Task: estimate the rev-vdW-DF2 result for the reaction H2O* + I* → HI* + OH* on Al-terminated γ-TiAl(110) (remark: this method missed its lab check; a lower minimum lies just before the saddle).
Answer: ΔE‡ from the separately adsorbed reactants 0.57 eV

Task: estimate the RPBE//rev-vdW-DF2 result for the reaction CH2CCH* + O* → CH2CC* + OH* on Ir(211).
Answer: ΔE‡ from the separately adsorbed reactants 1.84 eV

Q: What does rev-vdW-DF2 give for the surface reaction Mo(CH3)Cl3(ads) + H(ads) → MoCl3(ads) + CH4(ads) on Mo(110) (remark: this method missed its lab check; a bond is so stretched that an adsorbate may be little more than its pieces; probably too high; only an estimate, as no saddle converged; further bonds break past the saddle)?
A: The ΔE‡ from the separately adsorbed reactants is 1.17 eV.

Q: What does optB88-vdW//rev-vdW-DF2 give for the surface reaction CCCHCHCHCC(ads) + O(ads) → CCCHCCHCC(ads) + OH(ads) on Ru(10-15) (remark: the same calculation in rev-vdW-DF2 missed its lab check)?
A: The ΔE‡ from the separately adsorbed reactants is 1.67 eV.

Task: estimate the r2SCAN+rVV10//rev-vdW-DF2 result for the reaction Rh(acac)3* + H* → Rh(acac)2* + Hacac* on Rh(111) precovered with 5.1 H per nm² (1.57 nm² cell, Hacac: acetylacetone (enol), acac: acetylacetonate) (remark: the same calculation in rev-vdW-DF2 missed its lab check on clean surfaces' barriers; the energy of spin polarization is rev-vdW-DF2's; the barrier may be too low, as DFT didn't follow the whole path; DFT didn't follow the whole path; the slab's lower magnetic state isn't used).
Answer: ΔE‡ from the separately adsorbed reactants 1.69 eV

Q: What does rev-vdW-DF2 give for the Langmuir–Hinshelwood step H2* + Br* → HBr* + H* on Si-terminated tetragonal MoSi2(112) (remark: this method missed its lab check)?
A: The ΔE‡ from the separately adsorbed reactants is 1.01 eV.